Computed values

monoclinic In$_{2}$Cu$_{2}$Te$_{3}$S (#5), uniaxial strain ∥ [001]: +1.6% by PBEsol → energy relative to the unstrained cell 0.798 meV/atom, uniaxial stress, positive in tension 0.625 GPa
tetragonal VTl$_{2}$SCl$_{5}$ (#107), +2% biaxial strain parallel to (001) by HSE06 → calculated band gap 2.03 eV
Pt8Al (I4/mmm), -1% uniaxial strain along [001] by r2SCAN → density of states within about 0.2 eV of the Fermi level 0.863 states/eV per atom, energy relative to the unstrained cell 0.586 meV/atom, uniaxial stress, positive in tension -1.337 GPa
monoclinic InHg$_{2}$CuS$_{4}$ (#8) by vdW-DF3-opt2 (remark: doubtful: it includes the strain energy of another functional's geometry) → formation energy -0.36 eV per atom